DFT results

* bare Mo(110) surface, reaction MoOF4 → MoOF3* + F* at a full inhibitor layer of (dimethylamino)trimethylsilane (bound by SiMe3(NMe2) → SiC5H14N* + ½ H2; 2.0 per nm²), less one molecule per cell,, 1.54 nm² surface unit cell, gas-phase pressure of 10 Pa: transition-state theory on optB88-vdW//r2SCAN+rVV10 (remark: not checked against measurements; an upper limit; with estimated vibrations) log10 of the reaction probability per collision (400 °C) 0.0
* NH2/NH3-terminated AlN(0001), with NH2 on 3/4 and NH3 on 1/4 of the topmost Al atoms, reaction Ru(PhEt)(Et-chd) → Ru(PhEt)* + Et-chd (Ru(PhEt)(Et-chd) = (1-ethyl-1,4-cyclohexadiene)(ethylbenzene)ruthenium), 1.00 nm² surface unit cell, gas-phase pressure of 10 Pa: transition-state theory on r2SCAN+rVV10 (remark: this method missed its lab check on sticking probabilities; a lower path may exist; an upper limit; from a constrained structure, not a true saddle; the polar slab has an unscreened field; with estimated vibrations) log10 of the reaction probability per collision (250 °C) -20.4
* bare W(110) surface, reaction MoOCl4 → MoOCl3* + Cl* at a full inhibitor layer of bis(dimethylamino)dimethylsilane (bound by SiMe2(NMe2)2 → SiC4H12N* + C2H6N*; 1.3 per nm²), less one molecule per cell,, 1.48 nm² surface unit cell, gas-phase pressure of 10 Pa: transition-state theory on optB88-vdW//r2SCAN+rVV10 (remark: not checked against measurements; an upper limit; with estimated vibrations) log10 of the reaction probability per collision (400 °C) 0.0
* amorphous TiO2 with 4.1×10¹⁴ OH/cm², reaction [C2H5O]* + MoO2Cl2 → Cl* + [C2H5O]MoO2Cl at a full inhibitor layer of ethanol (bound by EtOH + OH* → C2H5O* + H2O; 4.1 per nm²), less one molecule per cell,, 1.46 nm² surface unit cell, gas-phase pressure of 10 Pa: transition-state theory on ωB97M-V//r2SCAN+rVV10 (remark: not checked against measurements; no saddle was found; one patch of a glass that a learned potential made; the products lie above the transition state; with estimated vibrations) log10 of the reaction probability per collision (400 °C) -0.1
* formation of MoH(O)(BH2O)Cl2 from MoO2Cl2 and BH3 via gas-phase addition: transition-state theory with Eckart tunneling on ωB97M-V//ωB97X-D3(BJ) (remark: not checked against measurements; in ωB97M-V at 300 °C it's limited by collisions, so only an upper bound; overstated, as the saddle lies below the reactants; may be far slower at low pressure) log10 of the reaction probability per collision (100 °C, high-pressure limit) 0.0, log10 of the reaction probability per collision (200 °C, high-pressure limit) 0.0, log10 of the reaction probability per collision (300 °C, high-pressure limit) -0.1, log10 of the reaction probability per collision (400 °C, high-pressure limit) -0.3
* gas-phase proton-transfer reaction SiH2I2 + HI → SiHI3 + H2: transition-state theory with Eckart tunneling on ωB97M-V//ωB97X-D3(BJ) (remark: this method missed its lab check on rates) log10 of the reaction probability per collision (100 °C, high-pressure limit) -26.5, log10 of the reaction probability per collision (200 °C, high-pressure limit) -21.6, log10 of the reaction probability per collision (300 °C, high-pressure limit) -18.4, log10 of the reaction probability per collision (400 °C, high-pressure limit) -16.2
* the gas-phase oxygen transfer Rh(acac) + N2O → RhO(acac) + N2, acac: acetylacetonate: transition-state theory with Eckart tunneling on ωB97M-V//ωB97X-D3(BJ) (remark: this method missed its lab check on rates; a ground state's spin is unsure) log10 of the reaction probability per collision (100 °C, high-pressure limit) -11.4, log10 of the reaction probability per collision (200 °C, high-pressure limit) -10.0, log10 of the reaction probability per collision (300 °C, high-pressure limit) -9.1, log10 of the reaction probability per collision (400 °C, high-pressure limit) -8.4
* TiCl4 + SiH4 → Ti(SiH3)Cl3 + HCl (silylation, gas phase): transition-state theory with Eckart tunneling on ωB97M-V//ωB97X-D3(BJ) (remark: not checked against measurements) log10 of the reaction probability per collision (100 °C, high-pressure limit) -30.3, log10 of the reaction probability per collision (200 °C, high-pressure limit) -24.5, log10 of the reaction probability per collision (300 °C, high-pressure limit) -20.7, log10 of the reaction probability per collision (400 °C, high-pressure limit) -18.1
* the gas-phase silylation RhCl(CO)2 + Si2H6 → Rh(SiH3)(CO)2 + SiH3Cl: transition-state theory with Eckart tunneling on ωB97M-V//ωB97X-D3(BJ) (remark: not checked against measurements; in ωB97M-V at 300 °C it's limited by collisions, so only an upper bound; overstated, as the saddle lies below the reactants) log10 of the reaction probability per collision (100 °C, high-pressure limit) 0.0, log10 of the reaction probability per collision (200 °C, high-pressure limit) 0.0, log10 of the reaction probability per collision (300 °C, high-pressure limit) 0.0, log10 of the reaction probability per collision (400 °C, high-pressure limit) 0.0
* homogeneous gas reaction PtF6 + CH3 → PtF5 + CH3F (abstraction route): transition-state theory with Eckart tunneling on ωB97M-V//ωB97X-D3(BJ) (remark: not checked against measurements; spin-contaminated; part of the path wasn't followed, so the barrier may be higher; overstated, as the saddle lies below the reactants; the pair may be trapped as a complex; strong spin-orbit coupling is left out) log10 of the reaction probability per collision (100 °C, high-pressure limit) -0.6, log10 of the reaction probability per collision (200 °C, high-pressure limit) -0.7, log10 of the reaction probability per collision (300 °C, high-pressure limit) -0.7, log10 of the reaction probability per collision (400 °C, high-pressure limit) -0.7
* gas-phase silylation Al(CH3CH(CH3)O)(CH3)2 + SiH4 → Al(CH3CH(CH3)O)(SiH3)(CH3) + CH4: transition-state theory with Eckart tunneling on ωB97M-V//ωB97X-D3(BJ) (remark: not checked against measurements) log10 of the reaction probability per collision (100 °C, high-pressure limit) -26.0, log10 of the reaction probability per collision (200 °C, high-pressure limit) -21.6, log10 of the reaction probability per collision (300 °C, high-pressure limit) -18.6, log10 of the reaction probability per collision (400 °C, high-pressure limit) -16.4
* formation of RuO2(HCOO)(OH) from RuO4 and HCHO via gas-phase addition: transition-state theory with Eckart tunneling on ωB97M-V//ωB97X-D3(BJ) (remark: not checked against measurements; spin-contaminated; part of the path wasn't followed, so the barrier may be higher; may be far slower at low pressure) log10 of the reaction probability per collision (100 °C, high-pressure limit) -10.4, log10 of the reaction probability per collision (200 °C, high-pressure limit) -9.0, log10 of the reaction probability per collision (300 °C, high-pressure limit) -8.0, log10 of the reaction probability per collision (400 °C, high-pressure limit) -7.2
* gas-phase reaction CoCp(CO) + Si(OH)(OSiH3)3 → CoH(OSi(OSiH3)3)Cp(CO), second reactant: a molecular model of a lone silanol; surface modeled: silica: transition-state theory with Eckart tunneling on ωB97M-V//ωB97X-D3(BJ) (remark: not checked against measurements; needs a change of spin, so may be far slower) log10 of the reaction probability per collision (100 °C, singlet path, high-pressure limit) -20.0, log10 of the reaction probability per collision (200 °C, singlet path, high-pressure limit) -17.7, log10 of the reaction probability per collision (300 °C, singlet path, high-pressure limit) -16.1, log10 of the reaction probability per collision (400 °C, singlet path, high-pressure limit) -15.0
* the gas-phase abstraction Ru(Me-amd)2(CO)2 + H → Ru(CH3NC(CH3)NCH2)(Me-amd)(CO)2 + H2, Me-amd: N,N'-dimethylacetamidinate: transition-state theory with Eckart tunneling on ωB97M-V//ωB97X-D3(BJ) (remark: not checked against measurements) log10 of the reaction probability per collision (100 °C, high-pressure limit) -4.1, log10 of the reaction probability per collision (200 °C, high-pressure limit) -3.8, log10 of the reaction probability per collision (300 °C, high-pressure limit) -3.6, log10 of the reaction probability per collision (400 °C, high-pressure limit) -3.4
* clean (100)-oriented TiN surface, reaction Ru(dmbd)(CO)3 → Ru(dmbd)(CO)2* + CO* (Ru(dmbd)(CO)3 = tricarbonyl(2,3-dimethylbutadiene)ruthenium) at a full inhibitor layer of acetylacetone (enol) (bound by Hacac → C5H7O2* + ½ H2; 3.4 per nm²), 1.78 nm² surface unit cell, gas-phase pressure of 10 Pa: transition-state theory on rev-vdW-DF2//r2SCAN+rVV10 (remark: not checked against measurements; from a constrained structure, not a true saddle; with estimated vibrations) log10 of the reaction probability per collision (250 °C) -42.0
* gas-phase reaction Hf(CH3)2Cp2 + cyclo[OSiH2OSiH2OSiH2OSiH2] → Hf(OSiH2OSiH2OSiH2OSiH2CH3)(CH3)Cp2, second reactant: a molecular model of a siloxane ring of four Si; surface modeled: silica: transition-state theory with Eckart tunneling on ωB97M-V//ωB97X-D3(BJ) (remark: not checked against measurements) log10 of the reaction probability per collision (100 °C, high-pressure limit) -18.5, log10 of the reaction probability per collision (200 °C, high-pressure limit) -16.4, log10 of the reaction probability per collision (300 °C, high-pressure limit) -15.1, log10 of the reaction probability per collision (400 °C, high-pressure limit) -14.1
* gas-phase insertion Pt(CH3)2(cod) + SiF2 → Pt(SiF2CH3)(CH3)(cod), cod: 1,5-cyclooctadiene: transition-state theory with Eckart tunneling on ωB97M-V//ωB97X-D3(BJ) (remark: this method missed its lab check on rates; overstated, as the saddle lies below the reactants; may be far slower at low pressure) log10 of the reaction probability per collision (100 °C, high-pressure limit) -3.0, log10 of the reaction probability per collision (200 °C, high-pressure limit) -3.7, log10 of the reaction probability per collision (300 °C, high-pressure limit) -4.1, log10 of the reaction probability per collision (400 °C, high-pressure limit) -4.4
* amorphous MoO3 surface bearing 4.1 OH groups per square nanometer, a model of the native oxide on Mo metal, reaction O-H* + Hf(NMe2)4 → O-Hf(NMe2)3* + HNMe2 (Hf(NMe2)4 = tetrakis(dimethylamido)hafnium), 1.46 nm² surface unit cell, gas-phase pressure of 10 Pa: transition-state theory on r2SCAN+rVV10 (remark: this method missed its lab check on sticking probabilities; an upper limit; no saddle was found; one patch of a glass that a learned potential made; the path was followed in a higher electronic state) log10 of the reaction probability per collision (250 °C) 0.0
* hydroxylated m-ZrO2(-111) slab carrying 4.5 bridging OH per nm², reaction O-H* + MoO2Cl2 → O-MoO2Cl* + HCl at a full inhibitor layer of acetylacetone (enol) (bound by Hacac + OH* → C5H7O2* + H2O; 3.0 per nm²), less one molecule per cell,, 1.33 nm² surface unit cell, gas-phase pressure of 10 Pa: transition-state theory on optB88-vdW//r2SCAN+rVV10 (remark: not checked against measurements; from a constrained structure, not a true saddle; the reference layer relaxed to a lower form; with estimated vibrations) log10 of the reaction probability per collision (400 °C) 0.0
* gas-phase reaction HfCp2Cl2 + cyclo[NHSiH2NHSiH2] → Hf(NHSiH2NHSiH2(cyclo[CHCHCHCHCH]))CpCl2, second reactant: a molecular model of a silazane ring of two Si; surface modeled: silicon nitride: transition-state theory with Eckart tunneling on ωB97M-V//ωB97X-D3(BJ) (remark: not checked against measurements; a structure keeps a stray imaginary mode) log10 of the reaction probability per collision (100 °C, high-pressure limit) -20.6, log10 of the reaction probability per collision (200 °C, high-pressure limit) -17.7, log10 of the reaction probability per collision (300 °C, high-pressure limit) -15.8, log10 of the reaction probability per collision (400 °C, high-pressure limit) -14.4
* bare Ru(0001) surface, reaction MoO2Cl2 → MoO2Cl* + Cl* at a full inhibitor layer of pyridine (bound by pyridine → pyridine*; 2.5 per nm²), less one molecule per cell,, 1.57 nm² surface unit cell, gas-phase pressure of 10 Pa: transition-state theory on rev-vdW-DF2//r2SCAN+rVV10 (remark: not checked against measurements; an upper limit; with estimated vibrations) log10 of the reaction probability per collision (400 °C) 0.0
* gas-phase reaction Hf(CH3O)3Cp + Si(NH2)4 → Hf(CH3O)3(NH2) + Si(NH2)3(cyclo[CHCHCHCHCH]), second reactant: a molecular model of an amino group; surface modeled: silicon nitride: transition-state theory with Eckart tunneling on ωB97M-V//ωB97X-D3(BJ) (remark: not checked against measurements; another of the model's groups binds in the highest saddle, which may lie too low) log10 of the reaction probability per collision (100 °C, high-pressure limit) -19.9, log10 of the reaction probability per collision (200 °C, high-pressure limit) -17.3, log10 of the reaction probability per collision (300 °C, high-pressure limit) -15.7, log10 of the reaction probability per collision (400 °C, high-pressure limit) -14.4
* gas-phase reaction SiCl(CH3)3 + B(OH)(OSiH3)2 → Si(CH3)3(OB(OSiH3)2) + HCl, second reactant: a molecular model of boron's hydroxyl; surface modeled: silica: transition-state theory with Eckart tunneling on ωB97M-V//ωB97X-D3(BJ) (remark: not checked against measurements) log10 of the reaction probability per collision (100 °C, high-pressure limit) -22.7, log10 of the reaction probability per collision (200 °C, high-pressure limit) -19.2, log10 of the reaction probability per collision (300 °C, high-pressure limit) -16.9, log10 of the reaction probability per collision (400 °C, high-pressure limit) -15.3
* the gas-phase reaction MoO2Br2 + Si(NH2)4 → MoO(OSi(NH2)3)(NH2)Br2, second reactant: a molecular model of an amino group; surface modeled: silicon nitride: transition-state theory with Eckart tunneling on ωB97M-V//ωB97X-D3(BJ) (ωB97X-V for some structures) (remark: not checked against measurements; another of the model's groups binds in the highest saddle, which may lie too low; overstated, as the saddle lies below the reactants) log10 of the reaction probability per collision (100 °C, high-pressure limit) -5.6, log10 of the reaction probability per collision (200 °C, high-pressure limit) -5.9, log10 of the reaction probability per collision (300 °C, high-pressure limit) -6.1, log10 of the reaction probability per collision (400 °C, high-pressure limit) -6.2